Formula & Symmetry & Case & Functional & Result \\
\hline
trigonal Pd$_2$In$_3$ & P-3m1 & under biaxial strain of -2.4% in the (0001) plane & HSE & frequency of the lowest Γ-point optical mode (negative values denote imaginary frequencies) 94.04 1/cm \\
rhombohedral Mg$_2$PH & R-3m & - & HSE & frequency of the lowest Γ-point optical mode (negative values denote imaginary frequencies) -349.5 1/cm \\
monoclinic Ru$_2$Co$_2$Ni & P2/m & - & CHGNet 0.3.0 (machine-learned potential) & frequency of the lowest Γ-point optical mode (negative values denote imaginary frequencies) -40.64 1/cm \\
CdGeTeO6 & P312 & - & SevenNet-l3i5+D3(BJ) (machine-learned potential) & frequency of the lowest Γ-point optical mode (negative values denote imaginary frequencies) 116.3 1/cm \\
tetragonal In$_4$GaP$_4$As & I-4m2 & at 0.5 GPa & HSE & frequency of the lowest Γ-point optical mode (negative values denote imaginary frequencies) 50.73 1/cm \\
delta-Pd$_2$Al$_3$ & P-3m1 & at 4.5 GPa & GGA-PBEsol & frequency of the lowest Γ-point optical mode (negative values denote imaginary frequencies) 156.2 1/cm \\
trigonal In$_2$Ga$_2$PSb$_3$ & P3m1 & uniaxial [0001] strain of +1.6% & GGA-PBEsol & frequency of the lowest Γ-point optical mode (negative values denote imaginary frequencies) 27.65 1/cm \\
tetragonal In$_2$S$_3$ & I4$_1$md & - & GGA-PBEsol & frequency of the lowest Γ-point optical mode (negative values denote imaginary frequencies) 37.75 1/cm \\
orthorhombic Cd$_5$Se$_3$Te$_2$ & Imm2 & - & GGA-PBEsol & frequency of the lowest Γ-point optical mode (negative values denote imaginary frequencies) 29.89 1/cm \\
tetragonal NaIn$_3$P$_2$Te$_2$ & P-4m2 & -3% (001) biaxial strain, out-of-plane dimension fixed & HISS & frequency of the lowest Γ-point optical mode (negative values denote imaginary frequencies) 16.81 1/cm \\
rhombohedral FeScF$_6$ & R-3 & cell parameters taken from FeAuF$_6$ & GGA-PBEsol & frequency of the lowest Γ-point optical mode (negative values denote imaginary frequencies) 59.81 1/cm \\
rhombohedral Rb$_2$SnTeO$_6$ & R3 & - & SevenNet-l3i5 (machine-learned potential) & frequency of the lowest Γ-point optical mode (negative values denote imaginary frequencies) 85.43 1/cm \\
tetragonal HfSiO$_4$ & P-42$_1$m & - & r²SCAN & frequency of the lowest Γ-point optical mode (negative values denote imaginary frequencies) 88.15 1/cm \\
monoclinic NaInSTe & Cc & - & MACE-MPA-0 (machine-learned potential) & frequency of the lowest Γ-point optical mode (negative values denote imaginary frequencies) 44.82 1/cm \\
tetragonal Co$_2$HfSi$_2$ & I4/mmm & under biaxial strain of +1% in the (110) plane & GGA-PBEsol & frequency of the lowest Γ-point optical mode (negative values denote imaginary frequencies) 133.8 1/cm \\
rhombohedral NaH$_3$N$_3$C$_3$O$_3$Cl & R3m & - & GGA-PBEsol & frequency of the lowest Γ-point optical mode (negative values denote imaginary frequencies) 54.53 1/cm; one-third of the trace of the high-frequency dielectric tensor 2.347; mean long-wavelength refractive index 1.532; n$_e$ − n$_o$ -0.251 \\
TaTiNb4Si4 & P4/m & +1% biaxial strain in the (001) plane & HSE & frequency of the lowest Γ-point optical mode (negative values denote imaginary frequencies) 91.82 1/cm \\
monoclinic Pd$_2$InF$_8$ & C2/m & - & GGA-PBEsol & frequency of the lowest Γ-point optical mode (negative values denote imaginary frequencies) 55.73 1/cm \\
tetragonal MgNb$_2$Ni$_3$ & P4/mmm & - & HISS & frequency of the lowest Γ-point optical mode (negative values denote imaginary frequencies) 97.09 1/cm \\
trigonal Zr$_2$TiRh$_9$ & P-3m1 & - & PET-OMAD-S (machine-learned potential) & frequency of the lowest Γ-point optical mode (negative values denote imaginary frequencies) 103.0 1/cm \\
orthorhombic KLaZr$_2$O$_6$ & Imm2 & - & GGA-PBEsol & frequency of the lowest Γ-point optical mode (negative values denote imaginary frequencies) -92.63 1/cm; one-third of the trace of the high-frequency dielectric tensor 4.902; mean long-wavelength refractive index 2.214 \\
rhombohedral ScNaTe$_2$ & R3m & - & GGA-PBEsol & frequency of the lowest Γ-point optical mode (negative values denote imaginary frequencies) 70.69 1/cm \\
rhombohedral CdZn$_4$S$_4$Se & R3m & - & GGA-PBEsol & frequency of the lowest Γ-point optical mode (negative values denote imaginary frequencies) 32.17 1/cm \\
Ca6HfO8 & Fm-3m & - & GGA-PBEsol & frequency of the lowest Γ-point optical mode (negative values denote imaginary frequencies) 117.6 1/cm; κ$_l$,avg (300 K) 6.905 W/m·K; mean κ$_{lat}$ of the monoisotopic crystal at T = 300 K 6.955 W/m·K \\